rev-vdW-DF2 predicts that CH4 adsorbed on Ni/Si-terminated NiSi(111) has a C-H bond length within the adsorbate of 1.10 Å.
rev-vdW-DF2 gives CH₄ on the CH₃-modified RuAl(100) slab (aluminum termination, initial CH₃ surface density 5.6 per nm²) (simulation cell of 1.07 nm² in the surface plane) a C-H bond length within the adsorbate of 1.10 Å.